First-principles data

hexagonal lanthanum oxide (P-3m1, No. 164), Mn_{La}, charge +1, spin 3/2, about Cs symmetry, nucleus: La with 7 O at 2.36 to 2.70 Å, 3.95 Å from the atom with the most spin, mean of 2 alike by HSE (remark: hardly checked against measurements for such a metal; this charge is never the stable one; the isotropic part lacks core polarization) -> principal ¹³⁹La hyperfine coupling of smallest magnitude 0.04 MHz, principal ¹³⁹La hyperfine coupling of second-largest magnitude -0.21 MHz, lanthanum-139 principal hyperfine constant A_zz (largest in magnitude) -1.44 MHz